Simulation summary

B3PW91 predicts that Al3NP2 (P3m1) (at 20 GPa) has a computed bandgap energy of 1.19 eV.

r²SCAN predicts that monoclinic Ba4Tl3InBiAs3 (Cm, #8) has a computed bandgap energy of 1.03 eV.

PBEsol+DMFT predicts that tetragonal RuNi8 (I4/mmm, #139) has a computed bandgap energy of 0.00 eV.

HSE predicts that BaLaNaS3 (Cmcm) has a computed bandgap energy of 2.97 eV.

r²SCAN gives rhombohedral ordered BeS0.2Te0.8 (R3m, #160) (-1% (10-10) biaxial strain) a computed bandgap energy of 1.99 eV.

HISS gives tetragonal HfTi4MoN6 (P4/mmm, #123) a computed bandgap energy of 0.00 eV.

evGW0@r2SCAN gives rhombohedral NaAlS2 (R-3m, #166) a computed bandgap energy of 4.38 eV.

HISS predicts that tetragonal BaMgCu (P4/nmm, #129) (at the lattice parameters of BaMgAu) (remark: doubtful: it relaxed to a cell whose proportions differ from the given one's by over 8%) has a computed bandgap energy of 0.00 eV.

DD-RSH-CAM predicts that cubic KF (Fm-3m, #225) has a computed bandgap energy of 12.50 eV. In experiments on it, the band gap is 10.7 eV (rocksalt).

HSE predicts that FrInO2 (I-42d) (+2% uniaxial strain along [100]) has a computed bandgap energy of 3.03 eV.

PBE0-1/3 predicts that trigonal Al6As5Sb (P3m1, #156) (-3% (0001) biaxial strain) has a computed bandgap energy of 1.75 eV.

HSE predicts that cubic RuZn6 (Fm-3m, #225) has a computed bandgap energy of 0.00 eV.

HSE predicts that Ca2Si (Fm-3m) has a computed bandgap energy of 1.02 eV. In the lab, Ca2Si (Pnma) shows a band gap of 0.9 eV (298 K, from conductivity slope or optical absorption edge, not stated which).

HSE gives tetragonal Pt2RhCu5 (I4/mmm, #139) a computed bandgap energy of 0.00 eV.

DFT-LDA predicts that CuI (C2/m) has a computed bandgap energy of 1.57 eV. Experiment gives CuI (sphalerite, F-43m) a band gap of 3.06 eV (298 K).

HISS predicts that rhombohedral Ca2MgN6C6O6 (R-3, #148) has a computed bandgap energy of 6.51 eV.